First-principles data

[hybrid DFT (HSE06)] In2AlSb3 (Imm2), [100] axis strained uniaxially by +1%: density of states N(E) averaged over approximately E_F ± 0.4 eV = 0.287 states/eV per atom
[rev-vdW-DF2] Zr2Se3Te (C2/m), +1.5% strain along [010], no Poisson relaxation: density of states N(E) averaged over approximately E_F ± 0.4 eV = 0.219 states/eV per atom, strain energy E_s = 1.361 meV per atom, uniaxial stress σ (positive in tension) = 1.226 GPa
[r²SCAN-L] Sr4In3AuN4 (I4mm): density of states N(E) averaged over approximately E_F ± 0.4 eV = 0.384 states/eV per atom
[hybrid DFT (HSE06)] Ta2Zr4SiC4 (C2/m): density of states N(E) averaged over approximately E_F ± 0.4 eV = 0.270 states/eV per atom
[SOGGA] Pt4CoGe3 (I4/mmm), fixed CoPt4Cu3 cell: density of states N(E) averaged over approximately E_F ± 0.4 eV = 0.735 states/eV per atom, highest spin moment of any atom = 0.862 Bohr magnetons
[WC] Nb2NiAl3 (P63/mmc): density of states N(E) averaged over approximately E_F ± 0.4 eV = 0.503 states/eV per atom
[optB86b-vdW] AuSn3Nb8C4 (Imm2): density of states N(E) averaged over approximately E_F ± 0.4 eV = 0.514 states/eV per atom
[DFT (r2SCAN)] PuAl3 (Pm-3m), +1.5% biaxial strain in the (001) plane: density of states N(E) averaged over approximately E_F ± 0.4 eV = 0.924 states/eV per atom, strain energy E_s = 3.850 meV per atom, average in-plane stress (tensile positive) = 2.264 GPa
[DFT (r2SCAN)] NbSi2C3 (P3m1), at 3 GPa: density of states N(E) averaged over approximately E_F ± 0.4 eV = 0.204 states/eV per atom
[PBEsol+SOC] NbTa4CrGe6 (P2/m): density of states N(E) averaged over approximately E_F ± 0.4 eV = 0.655 states/eV per atom, highest spin moment of any atom = 2.825 Bohr magnetons, maximum absolute local orbital moment = 0.004 Bohr magnetons
[DFT (PBEsol)] CoFeY2Ge4 (C2), ε_biax = +0.75% in the (001) plane: density of states N(E) averaged over approximately E_F ± 0.4 eV = 0.732 states/eV per atom, strain energy E_s = 0.884 meV per atom, average in-plane stress (tensile positive) = 1.094 GPa
[DFT (r2SCAN)] Co2Ti5 (C2/c), [010] axis strained uniaxially by -1% (remark: doubtful: the average over energy may be far from the value at the Fermi level itself, and can even change the other way): density of states N(E) averaged over approximately E_F ± 0.4 eV = 0.866 states/eV per atom